LiBa2AlSi2 (space group Ibam, #72) | r2SCAN+rVV10 | mass per unit volume: 3.86 g cm⁻³ | decomposition energy ΔEd (compound minus competing phases): -36 meV/atom | E_coh: 3.73 eV per atom | Fermi-level density of states: 0.08 per eV per atom